HSE06 predicts that Rb2SbNbO6 [Fm-3m] has a theoretical lowest direct bandgap of 3.532 eV.